Computed values

Within r2SCAN, La3IrO7 in #63 is found to have a V/N of 14.5 A^3/atom.

Rb2Na3InO4 in #58 was studied in r2SCAN+rVV10, where its ΔE_f equals -1.57 eV atom⁻¹.